{"formula": "Cu at the Σ5 (210)[001] symmetric tilt grain boundary in fcc Al", "case": "substituting on the most open Al site, one solute atom per 0.89 nm²", "xc": "DFT-r2SCAN", "remark": "this method missed its lab check", "segregation energy from a substitutional site in bulk Al (negative if bound) [eV]": 0.40}